Simulation summary

| compound | case | theory | remark | Gibbs energy barrier at 25 °C (largest rise from the reactants or any minimum reached first) [kJ/mol] | log10 of the Eyring rate per bond in s⁻¹ (25 °C, 1 mol/L of etchant) |
|---|---|---|---|---|---|
| aqueous ring-opening hydrolysis of SiF₂NH(SiH₂NH)₃ (a cluster representing silicon nitride) via H₃PO₄-assisted Si–N cleavage at SiF₂-NH | associative pathway, 3 additional explicit waters, etchant concentration 1 mol/L | PBE0-D3(BJ)/SMD//B3LYP-D4 | this method missed its lab check; ωB97M-V's Si-N barriers are far below those from measured etch rates | 73.2 | 0.0 |
| the aqueous cleavage of the Ge-Ge bond of Ge(OH)2-Ge on an edge of a ten-atom cage cut from germanium and capped with H, as on a (100) face (a cluster model of germanium) by HF2⁻ | 3 further explicit waters, etchant at 1 mol/L, associative path | r2SCAN-D4/SMD//B3LYP-D4 | this method missed its lab check; ωB97M-V's barriers for Ge and SiGe are far above those from measured etch rates | 97.3 | -4.2 |